PET-OMat-S (machine-learned potential) gives PtRuNi2Ge4 (Pm) an E_f of -0.31 eV per atom.

MACE-MPA-0+D3(BJ) (machine-learned potential) predicts that disodium oxide (Pn-3m) has an E_f of -1.10 eV per atom. In experiments on Na2O (Fm-3m), the formation enthalpy is -414.22 kJ/mol (298.15 K).

DFT-PBEsol gives CaIn₂ (Fd-3m) an E_f of -0.40 eV per atom.

AM05 gives IrNi₂Cu₃ (P3m1) (remark: doubtful: it includes the strain energy of another functional's geometry) an E_f of 0.11 eV per atom.

DFT-PBEsol gives MnCrRhCo (P4/nmm) (1 + 1 superlattice) an E_f of 0.10 eV per atom.

DFT (r2SCAN) predicts that FePt2Cu (P4/mmm) (remark: not the ground state; doubtful: it includes the strain energy of another functional's geometry) has an E_f of -0.27 eV per atom.

PET-OMat-S (machine-learned potential) gives HfZrNbNiSi₄ (Pm) (m/n superlattice, m = 1, n = 1) an E_f of -0.55 eV per atom.

DFT-PBEsol gives Mg3SSe2 (I-4m2) an E_f of -1.28 eV per atom.

DFT-PBE predicts that LuYO₃ (P3m1) has an E_f of -3.58 eV per atom.

DFT (r2SCAN) gives CeCu₂SiGe (I4mm) (remark: doubtful: it includes the strain energy of another functional's geometry) an E_f of -0.57 eV per atom.

PBE+D3(BJ) gives CdHg₂Zn₃S₆ (Cm) (remark: doubtful: it includes the strain energy of another functional's geometry) an E_f of -0.61 eV per atom.

PET-OMat-S (machine-learned potential) gives Ga₃AsSb₂ (P3m1) an E_f of -0.18 eV per atom.

DFT (r2SCAN) predicts that Pd2GeSi (Pmc21) has an E_f of -0.46 eV per atom.

DFT-PBE predicts that ordered Zr₀.₅Ti₀.₅Ge (Pmma) (remark: doubtful: it includes the strain energy of another functional's geometry) has an E_f of -0.51 eV per atom.

optB88-vdW gives MnP-type palladium monogermanide (Pnma) an E_f of -0.38 eV per atom.

MACE-MPA-0 (machine-learned potential) predicts that a freestanding sheet of titanium(IV) sulfide (remark: doubtful: it includes the strain energy of another functional's geometry) has an E_f of -1.28 eV per atom.